Calculated properties

compound; symmetry; functional; Cr–Cr nearest-neighbor distance [Å]; NN Cr–Ga separation [Å]
Ga3Cr; P42/mnm, tetragonal; r²SCAN; 2.24; 2.42